{"formula": "LiNb13O33", "sg": "C2/m", "case": "+1.5% shear strain between [100] and [010]", "xc": "HSE", "shear stress σs [GPa]": 0.256}
{"formula": "Ru7Al", "sg": "Fm-3m", "case": "+2.25% shear strain between [110] and [001]", "xc": "GGA-PBEsol", "shear stress σs [GPa]": 4.205}
{"formula": "Ta2MoO8", "sg": "Cmm2", "case": "+6.75% shear strain between [010] and [001]", "xc": "r²SCAN", "shear stress σs [GPa]": 3.812}
{"formula": "rutile vanadium dioxide", "case": "+4.5% shear, axes [001] and [100]", "xc": "PBEsol+U", "shear stress σs [GPa]": 5.647}
{"formula": "C2H4S2", "sg": "Pna21", "case": "+1.5% shear, axes [010] and [100]", "xc": "HSE06+D3", "shear stress σs [GPa]": 0.023}
{"formula": "monoclinic tungsten trioxide", "sg": "P21/c", "case": "+1.5% shear, axes [010] and [001]", "xc": "MACE-MPA-0 (machine-learned potential)", "shear stress σs [GPa]": 0.692}
{"formula": "rhombohedral BaBiO3", "sg": "R-3", "case": "+1.2% shear strain between [0001] and [11-20]", "xc": "r²SCAN", "shear stress σs [GPa]": 0.334}
{"formula": "D019 trititanium aluminide", "case": "+3.6% shear, axes [1-100] and [0001]", "xc": "HSE", "remark": "doubtful: the k-mesh, or the interpolation on it, may be too coarse", "shear stress σs [GPa]": 2.417}
{"formula": "HfSSe2TeTi", "sg": "Pm", "case": "+2.25% shear, axes [001] and [010]", "xc": "rev-vdW-DF2", "shear stress σs [GPa]": 0.839}
{"formula": "CdPd2Pt5", "sg": "I4/mmm", "case": "+5.4% shear, axes [001] and [100]", "xc": "MACE-MPA-0 (machine-learned potential)", "shear stress σs [GPa]": 4.537}